Simulation summary

- non-crystalline In-Ga oxide of metal composition In:Ga = 1:5, O atom (bonded to 3 Ga at 1.80 to 2.01 Å), pristine structure from quench run 7: HSE06 on r2SCAN geometries (remark: such values missed their lab check; a learned potential made the glass) C_Q(¹⁷O) 5.91 MHz
- amorphous mixed oxide of indium, gallium and zinc in the atomic proportions 2:1:2, O atom (bonded to 2 In and 1 Ga; to 2 In and 2 Ga without the defect; 2.58 Å from the defect) at an O vacancy with one H 3.2 Å away (charge -1; as H on metal; the missing O was bonded to 1 In, 1 Ga and 2 Zn; the metals nearest to the vacant site are Ga at 1.5 Å, In at 1.9 Å, Zn at 2.2 Å, In at 3.0 Å and In at 3.6 Å): DFT (r2SCAN) (remark: such values missed their lab check; a learned potential made the glass; metals trap two of the electrons, and in HSE06 such forms are almost never as stable as charge +1) C_Q(¹⁷O) 4.39 MHz, ηQ 0.06
- amorphous mixed oxide of indium, gallium and zinc in the atomic proportions 3:2:1, O atom (bonded to 1 In, 1 Ga and 1 Zn; 3.41 Å from the defect) at interstitial H (charge -1; as a hydroxyl; nearest metals Ga at 2.3 Å, Zn at 2.6 Å, In at 2.7 Å, Ga at 2.7 Å and Ga at 3.0 Å): HSE06 on r2SCAN geometries (remark: such values missed their lab check; a learned potential made the glass; it may ionize in a larger cell; metals trap two of the electrons, and in HSE06 such forms are almost never as stable as charge +1) C_Q(¹⁷O) 4.29 MHz
- non-crystalline In-Ga oxide of metal composition In:Ga = 2:1, O atom (bonded to 3 In; 3.00 Å from the defect) at interstitial H (charge +1; as a hydroxyl; nearest metals In at 2.6 Å, Ga at 2.6 Å, In at 2.7 Å, In at 2.8 Å and In at 3.5 Å): HSE06 on r2SCAN geometries (remark: such values missed their lab check; a learned potential made the glass) C_Q(¹⁷O) 2.82 MHz
- non-crystalline Ga-Zn oxide of metal composition Ga:Zn = 5:1, O atom (bonded to 3 Ga at 1.82 to 1.96 Å), pristine structure from quench run 4: HSE06 on r2SCAN geometries (remark: such values missed their lab check; a learned potential made the glass) C_Q(¹⁷O) 6.23 MHz
- amorphous mixed oxide of indium, gallium and zinc in the atomic proportions 1:1:2, O atom (bonded to 2 In and 2 Zn; 3.67 Å from the defect) at interstitial H (charge +1; as a hydroxyl; nearest metals Zn at 2.4 Å, Zn at 2.4 Å, Zn at 2.5 Å, In at 2.7 Å and Zn at 2.8 Å): LAK on r2SCAN geometries (remark: such values missed their lab check; a learned potential made the glass; includes a lasting rearrangement of the glass) C_Q(¹⁷O) -2.99 MHz
- amorphous In-Ga-Zn oxide (In:Ga:Zn = 2:3:1), O atom (bonded to 2 In and 2 Ga; 2.71 Å from the defect) at an O vacancy holding two H (charge 0; as two H on metals; the missing O was bonded to 2 In and 2 Ga; nearest metals Ga at 2.2 Å, In at 2.3 Å, In at 2.4 Å, Ga at 2.5 Å and In at 3.4 Å): HSE06 on r2SCAN geometries (remark: such values missed their lab check; a learned potential made the glass; the sign means little, as η is near 1) C_Q(¹⁷O) -2.87 MHz
- non-crystalline In-Zn oxide of metal composition In:Zn = 1:3, O atom (bonded to 3 In and 1 Zn at 2.07 to 2.45 Å), pristine structure from quench run 7: HSE06 on r2SCAN geometries (remark: such values missed their lab check; a learned potential made the glass) C_Q(¹⁷O) 4.49 MHz
- Ga₂O₃ in the amorphous state, O atom (bonded to 3 Ga; 2.82 Å from the defect) at an O vacancy holding one H (charge +1; as H on metal; the missing O was bonded to 3 Ga; nearest metals Ga at 1.9 Å, Ga at 2.2 Å, Ga at 2.2 Å, Ga at 3.2 Å and Ga at 3.4 Å): HSE06 on r2SCAN geometries (remark: such values missed their lab check; a learned potential made the glass) C_Q(¹⁷O) 5.82 MHz
- non-crystalline Ga-Zn oxide of metal composition Ga:Zn = 1:2, O atom (neighbours Zn at 1.97 Å (which has 4 O), Ga at 1.99 Å (4 O), Zn at 2.02 Å (4 O), Zn at 2.03 Å (4 O); 3.78 Å from the defect) at an O vacancy with one H 4.0 Å away (charge -1; as H on metal; the missing O was bonded to 1 Ga and 2 Zn; the metals nearest to the vacant site are Zn at 1.4 Å, Zn at 1.7 Å, Ga at 2.1 Å, Ga at 3.1 Å and Zn at 3.2 Å): HSE06 on r2SCAN geometries (remark: such values missed their lab check; a learned potential made the glass; metals trap two of the electrons, and in HSE06 such forms are almost never as stable as charge +1) C_Q(¹⁷O) 2.06 MHz, ηQ 0.70
- non-crystalline Ga-Zn oxide of metal composition Ga:Zn = 2:1, O atom (bonded to 2 Ga and 1 Zn; 3.15 Å from the defect) at an O vacancy holding one H (charge -1; as H on metal; the missing O was bonded to 3 Ga; nearest metals Ga at 1.5 Å, Ga at 1.7 Å, Ga at 2.1 Å, Zn at 3.6 Å and Ga at 3.6 Å): DFT (r2SCAN) (remark: such values missed their lab check; a learned potential made the glass; metals trap two of the electrons) C_Q(¹⁷O) 5.36 MHz, ηQ 0.43
- amorphous In-Zn oxide (In:Zn = 1:2), O atom (bonded to 4 Zn at 1.93 to 2.17 Å), defect-free, quenched sample 3: DFT (r2SCAN) (remark: such values missed their lab check; a learned potential made the glass) C_Q(¹⁷O) -2.60 MHz, ηQ 0.55
- In₂O₃ in the amorphous state, O atom (bonded to 4 In; 3.99 Å from the defect) (the higher in coupling of 2 such) at interstitial H (charge -1; as a hydroxyl; nearest metals In at 2.4 Å, In at 2.5 Å, In at 2.7 Å, In at 2.9 Å and In at 2.9 Å): DFT (r2SCAN) (remark: such values missed their lab check; a learned potential made the glass; it may ionize in a larger cell; metals trap two of the electrons, and in HSE06 such forms are almost never as stable as charge +1; includes a lasting rearrangement of the glass) C_Q(¹⁷O) 3.36 MHz, ηQ 0.71
- amorphous In-Ga-Zn oxide (In:Ga:Zn = 2:1:3), O atom (bonded to 2 In and 1 Zn at 1.98 to 2.12 Å), defect-free, quenched sample 3: HSE06 on r2SCAN geometries (remark: such values missed their lab check; a learned potential made the glass) C_Q(¹⁷O) 5.11 MHz
- amorphous mixed oxide of indium, gallium and zinc in the atomic proportions 1:3:6, O atom (bonded to 1 In, 1 Ga and 1 Zn at 1.85 to 2.01 Å), pristine structure from quench run 7: DFT (r2SCAN) (remark: such values missed their lab check; a learned potential made the glass) C_Q(¹⁷O) 5.07 MHz, ηQ 0.65
- amorphous mixed oxide of indium, gallium and zinc in the atomic proportions 5:1:3, O atom (bonded to 2 In and 1 Zn at 1.96 to 2.14 Å), pristine structure from quench run 6: HSE06 on r2SCAN geometries (remark: such values missed their lab check; a learned potential made the glass) C_Q(¹⁷O) 4.27 MHz
- non-crystalline In-Zn oxide of metal composition In:Zn = 5:1, O atom (bonded to 3 In; 3.27 Å from the defect) at an O vacancy holding two H (charge +2; as one H on metal and a hydroxyl; the missing O was bonded to 3 In; nearest metals In at 1.9 Å, In at 2.2 Å, In at 2.7 Å, In at 3.1 Å and In at 3.3 Å): DFT (r2SCAN) (remark: such values missed their lab check; a learned potential made the glass) C_Q(¹⁷O) 5.68 MHz, ηQ 0.10
- amorphous In-Ga-Zn oxide (In:Ga:Zn = 4:1:1), O atom (neighbours Zn at 1.96 Å (which has 4 O), In at 2.13 Å (5 O), In at 2.16 Å (4 O), In at 2.24 Å (5 O); 2.76 Å from the defect) at an O vacancy holding one H (charge +1; as H on metal; the missing O was bonded to 3 In; nearest metals In at 2.1 Å, In at 2.2 Å, In at 2.2 Å, In at 3.0 Å and In at 3.5 Å): HSE06 on r2SCAN geometries (remark: such values missed their lab check; a learned potential made the glass) C_Q(¹⁷O) 0.85 MHz, ηQ 0.44
- amorphous mixed oxide of indium, gallium and zinc in the atomic proportions 1:4:1, O atom (bonded to 1 In and 2 Ga; 2.78 Å from the defect) at an O vacancy with one H 3.1 Å away (charge -1; as H on metal; the missing O was bonded to 3 Ga; the metals nearest to the vacant site are Ga at 1.6 Å, Ga at 2.3 Å, Ga at 2.6 Å, Ga at 3.0 Å and Zn at 3.2 Å): DFT (r2SCAN) (remark: such values missed their lab check; a learned potential made the glass; it may ionize in a larger cell; metals trap two of the electrons, and in HSE06 such forms are almost never as stable as charge +1; includes a lasting rearrangement of the glass) C_Q(¹⁷O) 5.55 MHz, ηQ 0.21
- amorphous mixed oxide of indium, gallium and zinc in the atomic proportions 3:1:1, O atom (bonded to 3 In; 3.43 Å from the defect) at interstitial H (charge -1; as a hydroxyl; nearest metals Zn at 2.3 Å, In at 2.5 Å, Zn at 2.5 Å, In at 2.7 Å and In at 3.0 Å): HSE06 on r2SCAN geometries (remark: such values missed their lab check; a learned potential made the glass; metals trap two of the electrons, and in HSE06 such forms are almost never as stable as charge +1) C_Q(¹⁷O) 4.14 MHz
- amorphous mixed oxide of indium, gallium and zinc in the atomic proportions 2:1:1, O atom (bonded to 3 In and 1 Ga; 3.55 Å from the defect) at interstitial H (charge +1; as a hydroxyl; nearest metals Ga at 2.3 Å, In at 2.6 Å, In at 2.8 Å, Ga at 3.1 Å and In at 3.2 Å): HSE06 on r2SCAN geometries (remark: such values missed their lab check; a learned potential made the glass; includes a lasting rearrangement of the glass) C_Q(¹⁷O) 2.62 MHz
- non-crystalline In-Ga oxide of metal composition In:Ga = 1:2, O atom (bonded to 2 In and 2 Ga; 2.77 Å from the defect) at interstitial H (charge -1; as H on metal; nearest metals Ga at 1.5 Å, Ga at 1.9 Å, Ga at 2.8 Å, In at 3.0 Å and Ga at 3.1 Å): DFT (r2SCAN) (remark: such values missed their lab check; a learned potential made the glass; usually not the lowest form at this charge) C_Q(¹⁷O) 2.90 MHz, ηQ 0.87
- amorphous mixed oxide of indium, gallium and zinc in the atomic proportions 1:2:1, O atom (bonded to 2 In, 1 Ga and 1 Zn; 3.15 Å from the defect) at interstitial H (charge +1; as a hydroxyl; nearest metals Ga at 2.4 Å, Ga at 2.8 Å, Ga at 2.8 Å, Zn at 2.8 Å and Ga at 2.9 Å): HSE06 on r2SCAN geometries (remark: such values missed their lab check; a learned potential made the glass; includes a lasting rearrangement of the glass) C_Q(¹⁷O) -1.65 MHz
- non-crystalline Ga-Zn oxide of metal composition Ga:Zn = 1:1, O atom (bonded to 2 Ga and 1 Zn; 3.41 Å from the defect) at an O vacancy (charge +2; the missing O was bonded to 4 Zn; nearest metals Zn at 1.8 Å, Zn at 2.1 Å, Zn at 2.4 Å, Zn at 2.5 Å and Ga at 3.0 Å): HSE06 on r2SCAN geometries (remark: such values missed their lab check; a learned potential made the glass) C_Q(¹⁷O) 5.51 MHz